We ran PBEsol on ordered MgAl0.25In0.75 (R-3m) and found that its compression modulus is 48 GPa.
We ran PBEsol on the Co-Au compound Co3Au (Pm-3m) and found that its compression modulus is 214 GPa.
When In2ScGaAl2N6 (Cm) is calculated with PET-OMat-S+D3(BJ) (machine-learned potential), the compression modulus is 156 GPa.
When the Mg-Ag-Au compound Mg2AgAu (P4/mmm) is calculated with r2SCAN, the compression modulus is 82 GPa.
We ran rev-vdW-DF2 on ordered GeS0.5Se0.25Te0.25 (Pm) and found that its compression modulus is 30 GPa.
When CdZn2Mg3S3Se3 (P31m) is calculated with SevenNet-l3i5+D3(BJ) (machine-learned potential), the compression modulus is 58 GPa.
When SeS5 (P1) is calculated with PBE+D3(BJ), the compression modulus is 17 GPa.
We ran MACE-MPA-0 (machine-learned potential) on Si3GeSn2 (P3m1) and found that its compression modulus is 67 GPa.